DFT results

DFT (r2SCAN) predicts that a Ga atom (bonded to 4 O; 3.55 Å from the defect) (the lower in coupling of 2 such) at interstitial H (charge +1; as a hydroxyl; nearest metals Zn at 2.4 Å, In at 2.7 Å, Zn at 2.9 Å, Ga at 3.0 Å and Zn at 3.0 Å) in amorphous InGaZnO4 cooled from the melt at 3 K/ps (remark: such values missed their lab check; a learned potential made the glass; includes a lasting rearrangement of the glass; the sign means little, as η is near 1) has a ⁷¹Ga C_Q of -20.0 MHz and an asymmetry parameter η of the electric field gradient tensor of 0.90.
DFT (r2SCAN) predicts that a F(O)-F(O) pair in sinoite (Si2N2O) (charge 0, C1 symmetry, atom: the defect's F with the longer distance to its nearest Si, with 2 Si as neighbours) has a Si-F-Si angle of 151 deg.
PBEsol + Boltzmann transport with a constant relaxation time gives ZrRuAs (space group P-62m) (relaxed using the r2SCAN functional) (remark: the same calculation in r2SCAN missed its lab check on Hall coefficients for a constant mean free path; so anisotropic that a polycrystal's value can lie far from the mean) a weak-field ordinary Hall coefficient at 295 K with the magnetic field along the a axis of -0.635 ×10⁻¹⁰ m³/C, a low-field ordinary RH (295 K, H ∥ c) of 20.8 ×10⁻¹⁰ m³/C and an ordinary ⟨RH⟩ (295 K, B → 0, orientation average) of 6.50 ×10⁻¹⁰ m³/C.
rev-vdW-DF2 predicts that acac* + N2H4* → Hacac* + NH2NH* on Mo(321) (Hacac: acetylacetone (enol), acac: acetylacetonate) (remark: this method missed its lab check) has an activation barrier with respect to the separately adsorbed reactants of 1.20 eV.
HSE06-D3//r2SCAN+rVV10 gives W(CO)6(ads) on bare monoclinic-phase ZrO2(-111) (molecularly adsorbed at 0.75 per nm²) (remark: not checked against measurements) an adsorption energy (negative if bound) of -1.65 eV.
RPBE gives As migration by the vacancy mechanism in C54 TiSi2 (space group Fddd) (path: the lowest for long-range travel along one line, on Si's site, paired with a vacancy of Si) (remark: a rival form or path lies close; not checked against measurements) a lowest eigenvalue of the saddle-point elastic dipole tensor relative to the orientation-averaged ground state (positive for lattice expansion) of 1.3 eV, an intermediate principal value of the saddle-point elastic dipole tensor relative to the orientation-averaged ground state (positive = expansive) of 3.8 eV and a largest principal value of the saddle-point elastic dipole tensor relative to the orientationally averaged ground-state dipole tensor (positive for lattice expansion) of 4.6 eV.
r2SCAN+rVV10 gives the band of the antisymmetric N-H stretch of hydrogen-bonded NH2 bonded to Si (the higher in wavenumber of 2 such; one mode per cell) at the reacting site after the step N-MoF5* + NH3 → N-MoF4(NH2)* + HF (earlier: MoF6 binds at N-H and loses F as HF; one surface proton had also moved) on (0001) face of beta-Si3N4 carrying 6.0 NH2 sites and 6.0 NH sites per nm² (in-plane cell area of 1.5 nm²) (remark: such values missed their lab check in r2SCAN+rVV10; the product may have lower forms; rough for a hydrogen-bonded group) a band position with Morse anharmonic correction of 3496 cm-1.
a collision-limit estimate on r2SCAN-D4//PBE0-D3(BJ) with Lindemann falloff gives the gas-phase reaction IrCp(CO)2 → Ir(CO)2 + Cp (remark: not checked against measurements; spin-orbit coupling is treated only roughly) a log10 of the upper limit to the rate constant in s⁻¹ at 300 °C in 100 Pa of N2 of -15.9.
B2GP-PLYP-D3(BJ)//ωB97X-D3(BJ) gives the gas-phase dissociation GeCp2 → GeCp + Cp (remark: not checked against measurements) a bond dissociation energy (BDE) at 0 K of 2.89 eV.
ωB97M-V/SMD//B3LYP-D4 predicts that transition state 2 of the aqueous-phase GaCl2(H2O)-PH2 + HCl reaction (Ga–P scission, cluster model of GaP) (3 further explicit waters, etchant at 1 mol/L, its parts already together, a path on which the metal first binds the new group; at this point: Ga-Cl forms) has a Ga-P WBO (bond to leaving group) of 0.69, a q_IAO(central Ga) of 0.80 e, an intrinsic atomic orbital (IAO) charge of the departing phosphorus of 0.34 e and a Wiberg bond order of the Ga–Cl bond being formed of 0.31.
DFT (r2SCAN) gives a Ru(N) center in TiN (space group Fm-3m) a q_Bader(Ru) of -1.30 e, a local magnetic moment on Ru of 0.0 μ_B, a relaxation volume ΔV_rel of 13.8 Å^3 and a d_min(Ru-Ti) of 2.30 Å.
r2SCAN+rVV10 predicts that Co single atom on suspended monolayer h-BN containing a four-atom vacancy cluster (N + 3 nearest neighbours) (remark: this method missed its lab check) has an E_bind at the most favourable binding site, free-atom reference, positive when bound of 7.59 eV, a formation energy at the most stable site, referenced to bulk Co of -2.70 eV and a lowest-energy-site energy with respect to an adatom on the pristine monolayer of -6.84 eV.
PBE0-D3(BJ)//ωB97X-D3(BJ) predicts that the gas-phase dissociative ionization e⁻ + Ta(NtBu)Cl → TaCl⁺ + NtBu + 2 e⁻ (remark: not checked against measurements) has a minimum energy thermochemically required for the reaction at 0 K of 13.24 eV.
r2SCAN+rVV10 predicts that a free-standing (110) film of 8 cation layers cut from polar orthorhombic (Pca21) HfO2 (polar axis c, at +3% biaxial strain, bare) (remark: not checked against measurements) has an in-plane normal stress of the equally strained bulk along the 5.19 Å lattice vector (positive in tension) of 13.06 GPa, a tension-positive in-plane stress of the strain-matched bulk at right angles to the 5.19 Å cell edge of 11.70 GPa, a magnitude of the in-plane shear component of the bulk stress tensor at the same strain (x along the 5.19 Å cell vector) of 0.02 GPa, a diagonal component of the surface stress tensor along the 5.19 Å cell edge (tension positive) of -2.81 N/m, a surface stress τ transverse to the 5.19 Å unit-cell edge (τ > 0 tensile) of 0.63 N/m and an unsigned shear surface stress along the cell's 5.19 Å side of 0.02 N/m.
DFT (r2SCAN) gives an O vacancy near the interface of Hf0.5Zr0.5O2/SiO2 on Si(001) (1.7 Å into the amorphous Hf0.5Zr0.5O2 from interface 2, the first interface of SiO2 with Hf0.5Zr0.5O2, total charge +1, reaction: H in the O vacancy → the vacancy + H on a nearby anion) (remark: one path at one site in one model; not checked against measurements) an Ea (forward) of 2.06 eV, a reverse reaction barrier of 0.19 eV and an energy of reaction (final minus initial state) of 1.87 eV.
PBE0-D3(BJ)//ωB97X-D3(BJ) gives gaseous Hf(NH2)(NMe2)2 (name: amidobis(dimethylamido)hafnium) (remark: not checked against measurements) a vertical ionization energy of 5.59 eV, an adiabatic ionization energy of 5.43 eV, an adiabatic electron affinity of 0.10 eV and a negative-ion vertical detachment energy of 0.30 eV.
rev-vdW-DF2 gives the WOCl4 + B → WOCl3 + BCl reaction with all species adsorbed on W(110) (remark: the barrier may be far too high, as the path may not begin at the reactant's lowest pose) a d(W–Cl) at the transition state for the bond being cleaved of 2.77 Å, a length of the forming Cl-B bond in the transition state of 2.27 Å, a ν‡ (magnitude of the imaginary frequency, fixed slab) of 208 cm-1, a q_Bader(ads) at the TS of -2.36 e and a ΔE_ZPE‡ for the forward reaction of -0.02 eV.
HSE06 on r2SCAN+rVV10 geometries predicts that N-substituted t-phase ZrO2 (space group P42/nmc), 6.25% of anion sites N, 3.12% of O sites vacant for charge compensation (σ = 0, Zr32O58N4 supercell) (remark: not checked against measurements; the polar phase is strongly distorted; a more distorted form of the stress-free polar phase is lower) has a highest occupied level relative to that of the polar Pca2_1 phase, aligned at the anions of -0.18 eV and a CBO with respect to the polar Pca21 phase, aligned at the anions of 0.20 eV.
hybrid DFT (HSE06) predicts that Sr3Ag2 (space group R-3) (relaxed using the r2SCAN functional) has a Sharvin conductance per unit area through the (0001) plane of 0.280 ×10¹⁵ S/m², a Sharvin conductance per unit area through the (10-10) plane of 0.231 ×10¹⁵ S/m², a Sharvin conductance per unit area through the (11-20) plane of 0.233 ×10¹⁵ S/m² and a Sharvin conductance per unit area through the (10-11) plane of 0.244 ×10¹⁵ S/m².
rev-vdW-DF2 gives Ta(HCl)(NH2)Cl adsorbed on N-terminated ε-TaN(10-11) (remark: some starts fell apart, so it may be short-lived) a d_max(N-H) within the adsorbate of 1.03 Å.
r2SCAN+rVV10 predicts that the reaction [C2H3O2]* + MoCl5 → Cl* + [C2H3O2]MoCl4* at a full inhibitor layer of acetic acid (bound by AcOH → C2H3O2* + ½ H2; 7.2 per nm²) on clean platinum (111) surface (A = 1.67 nm² per cell) (remark: an unconfirmed saddle) has a d(Mo–O) of the reacting pair at the TS of 2.87 Å, a d(Mo–Cl) of the reacting pair at the TS of 2.39 Å and a d(Cl–Pt) of the reacting pair at the TS of 4.54 Å.
r2SCAN+rVV10 gives N2H4 adsorbed on AlN(0001) with NH2 on 3/4 of the top Al atoms and NH3 on the remaining 1/4 (molecularly adsorbed at 1.00 per nm²) (remark: not checked against measurements; the slab has an unscreened polarization field) an adsorption energy (negative if bound) of -0.39 eV.
scalar-relativistic Hartree-Fock predicts that a single gas-phase pair of neutral Ge and Au atoms (most stable electronic state found, E = 0 for the dissociated atoms) (remark: not checked against measurements) has a pair interaction energy at an interatomic distance of 0.35 Å of 8719.9 eV, a pair interaction energy at an interatomic distance of 0.4 Å of 5980.1 eV, a pair interaction energy at an interatomic distance of 0.45 Å of 4226.5 eV, a pair interaction energy at an interatomic distance of 0.5 Å of 3028.1 eV, a pair interaction energy at an interatomic distance of 0.6 Å of 1586.7 eV and a pair interaction energy at an interatomic distance of 0.7 Å of 888.5 eV.
r2SCAN+rVV10//rev-vdW-DF2 predicts that adsorbed cyclo-CH2CH2CH2CHCH on the (111) surface of nickel (remark: the same calculation in rev-vdW-DF2 missed its lab check) has an adsorption energy E_ads (negative = bound) of -1.35 eV and a formation energy referenced to gas-phase CH4 and H2 of 4.08 eV.